Simulation summary

the gas-phase dissociative ionization e⁻ + PF2Br → PF2⁺ + Br + 2 e⁻ | r²SCAN-D4//ωB97X-D3(BJ) (remark: not checked against measurements) | thermodynamic threshold (T = 0 K): 12.05 eV
isolated neutral Te–Xe atom pair, state: lowest found, energy reference: free atoms | scalar-relativistic PBE0 (remark: not checked against measurements) | potential energy of interaction with the atoms 0.8 Å apart: 802.2 eV | potential energy of interaction with the atoms 0.9 Å apart: 515.6 eV | potential energy of interaction with the atoms 1 Å apart: 334.8 eV | potential energy of interaction with the atoms 1.1 Å apart: 223.2 eV | potential energy of interaction with the atoms 1.2 Å apart: 152.9 eV | potential energy of interaction with the atoms 1.3 Å apart: 106.7 eV
amorphous form of HfF₄, top Hf atom (originally bonded to 6 F) carrying 2 hfac (the surface has 2 F fewer), surface unit cell of 1.39 nm² | r²SCAN+rVV10 (remark: a state may be metastable; one site of one small amorphous model) | Bader partial charge on the hafnium atom: 2.87 e | overall QTAIM (Bader) charge of the ligands: -1.28 e | outward displacement of the Hf atom: 0.33 Å | shortest hafnium–surface bond length: 2.07 Å | number of surface bonds retained by the Hf atom: 3
InP (space group F-43m), (110) equi-biaxial tensile straining with free Poisson relaxation perpendicular to the plane | r2SCAN (remark: not checked against measurements) | ideal biaxial tensile strength σ_id (first peak in true stress): 11.8 GPa | biaxial engineering strain at peak stress: 18 % | ideal-strength-to-biaxial-modulus ratio: 0.088